crystal  method  minimum atom–atom distance between film and substrate [Å]  interface dipole potential step ΔV [eV]
P6/mmm YGa2(10-11) on F-43m AgI(110)  r2SCAN+rVV10  2.53  -0.377